DFT results

amorphous Si3N4 with 4.3 NH2 and 4.3 NH per nm², etch step (*N)2(*NH)Si(NH2) + HF(g) → (*N)(*NH)SiF(NH2) + *NH (HF breaking the Si-N back bond (to *N), with a neighbouring group of the surface as the proton's relay), at the Si that starts bonded to N at 1.71, N at 1.71, N at 1.81 and N at 1.85 Å, whose 1.85 Å bond breaks, 1.16 nm² cell | r2SCAN+rVV10 (remark: this method missed its lab check on barriers; a higher saddle may lie on the way; its edge-sharing tetrahedra may be unusually reactive; one patch of a glass that a learned potential made; one site of one small amorphous model; the saddle covers only a later part of the step; the surface is metastable, as it has a lower form) | reaction barrier with an intermediate as the reference: 1.01 eV | transition-state energy minus the sum of the isolated reactant energies: -0.02 eV
OH-covered bixbyite In2O3(111), bridging OH site density 3.4 per nm², reaction O-InMe2* + O3 → O-InMe(OOOMe)* (oxidant's insertion; following O-H* + InMe3 → O-InMe2* + CH4; the grafted In is bonded to one O and one OH of the surface), surface cell area 1.78 nm² | r2SCAN+rVV10 (remark: not checked against measurements; a barrierless path may exist; one determinant describes ozone poorly; the saddle may be that of another motion; the surface has already gained unpaired spins) | ΔE‡ (from the adsorbed state): 0.16 eV
hydroxylated (0001) surface of hexagonal La2O3 with 10.0 OH groups per nm², reaction O-H* + La(iPrCp)3 → O-La(iPrCp)2* + iPrCpH (first ligand exchange), surface cell area 1.20 nm² | rev-vdW-DF2//r2SCAN+rVV10 (remark: r2SCAN+rVV10 missed its lab check on barriers; a higher saddle may lie on the way; crowded by its periodic images) | ΔE‡ (from the adsorbed state): 0.59 eV | ΔE‡ measured from the infinitely separated reactants: -1.21 eV | activation energy of the reverse reaction starting from the adsorbed products: 0.23 eV
otherwise H-covered 3C-SiC(001)-2×1, reaction C2H5* → H* + C2H4(g) (β-hydride elimination; the group's β H atom goes to the Si atom that bore the alkyl) at the two atoms of one dimer (Si-C2H5 and Si-H), surface cell area 1.52 nm² | rev-vdW-DF2//r2SCAN+rVV10 (remark: not checked against measurements; a lower path may exist; other bonds change too) | activation energy E_a: 3.46 eV | activation energy of the reverse reaction starting from the adsorbed products: 0.89 eV
amorphous Si2N2O, reaction Si-O + CH3OH → Si-OCH3 + H-O of one molecule with one Si-O bond, at one 1.64 Å bond picked as typical, with the attacked Si bonded to 1 O and 3 N, and the leaving O to 2 Si at an angle of 114° to the bond | r2SCAN on r2SCAN+rVV10 geometries (remark: barely checked against measurements; a learned potential made the glass; other bonds change too; probably about 0.2 eV too low, to judge by coupled cluster on molecules; includes the molecule's move from another atom, where it may react more easily; the attacked bond doesn't fully break; a higher saddle may lie on the way) | activation barrier ΔE‡ referenced to the molecule's most stable precursor state at the bond: 1.82 eV
Si(111), with one F on each top Si atom, etch step (*Si)SiF3 + Cl(g) → *Si• + SiClF3(g) (Cl• breaking the last Si-Si back bond; once the site has reacted with 2 F2), 1.15 nm² cell | HSE06-D3(BJ)//r2SCAN+rVV10 (remark: this method missed its lab check on barriers; an adsorbed atom starts beneath the surface; its electronic state is in doubt; semilocal DFT tends to lower or remove radicals' barriers) | barrier height measured from the adsorbed state: 0.35 eV | E_a,rev (from the adsorbed products): 3.47 eV | overall energy barrier, desorption included (largest energy rise from any state to any later state): 0.38 eV
Ge(111) with one Br bonded to every outermost Ge atom, etch step (*Ge)3GeBr + HCl(g) → (*Ge)2GeBrCl + *GeH (HCl breaking the Ge-Ge back bond), surface unit cell of 1.25 nm² | HSE06-D3(BJ)//r2SCAN+rVV10 (remark: r2SCAN+rVV10 missed its lab check on barriers) | barrier height measured from the adsorbed state: 3.38 eV | relative energy of the transition state, with the separated reactants as zero: 3.18 eV | energy barrier for the back reaction: 1.41 eV | overall energy barrier (largest energy rise from any state to any later state): 3.38 eV
α-cristobalite SiO2(101) with 4.9 single Si-OH groups per nm², reaction O-Ge(OMe)3* + Sb(SiMe3)3 → O-Ge(OMe)2(Sb(SiMe3)2)* + SiMe3(OMe) (ligand swap with a co-reactant; following O-H* + Ge(OMe)4 → O-Ge(OMe)3* + MeOH; the grafted Ge is bonded to one O of the surface), surface cell area 1.63 nm² | RPBE//r2SCAN+rVV10 (remark: not checked against measurements) | ΔE‡ (from the adsorbed state): 1.25 eV | ΔE‡ measured from the infinitely separated reactants: 1.88 eV | activation energy of the reverse reaction starting from the adsorbed products: 2.46 eV | overall activation energy, largest rise from any state to a later one, with desorption included: 1.88 eV
CaMgSi2O6 (amorphous), reaction Ca-O + H2 → Ca-H + H-O of one molecule with one Ca-O bond, at the bond with the most stable TS found | r2SCAN+rVV10 (remark: barely checked against measurements; a learned potential made the glass; probably about 0.2 eV too low, to judge by coupled cluster on molecules; the search is unsure in glasses with a metal; the attacked bond doesn't fully break) | activation barrier ΔE‡ referenced to the molecule's most stable precursor state at the bond: 0.91 eV
hydroxylated monoclinic ZrO2(-111) surface with a bridging OH density of 4.5 nm⁻², reaction O-H* + AlMe2Cl → O-AlMeCl* + CH4 (first ligand exchange), surface cell area 1.33 nm² | RPBE//r2SCAN+rVV10 (remark: r2SCAN+rVV10 missed its lab check on barriers; a lower path may exist) | ΔE‡ (from the adsorbed state): 0.89 eV
AlAs (001) (clean, c(4x4) beta reconstruction), reaction Ga(CH3)3(g) → Ga(CH3)2* + CH3* (dissociative adsorption) at the two atoms of one dimer (bare As and bare As), mid-block dimer, 1.28 nm² periodic cell | RPBE//r2SCAN+rVV10 (remark: r2SCAN+rVV10 missed its lab check on barriers; a lower path may exist) | ΔE‡ (from the adsorbed state): 1.58 eV | ΔE‡ measured from the infinitely separated reactants: 1.76 eV | activation energy for the back reaction: 1.71 eV | overall activation energy, largest rise from any state to a later one: 1.76 eV
clean rhodium (111) surface, reaction RuO4 → RuO3* + O* (dissociative adsorption), surface cell area 0.99 nm² | rev-vdW-DF2//r2SCAN+rVV10 (remark: r2SCAN+rVV10 missed its lab check on barriers; a barrierless path may exist; its electronic state is in doubt; r2SCAN+rVV10's magnetism here may be an artefact) | ΔE‡ (from the adsorbed state): 0.57 eV | ΔE‡ measured from the infinitely separated reactants: -2.36 eV | activation energy for the back reaction: 0.95 eV